Calculated properties

We ran DFT (r2SCAN) on hexagonal CaPt [No. 194] and found that its V_zz(Pt) is -38.6 ×10²¹ V/m² and its EFG asymmetry (Pt) is 0.00.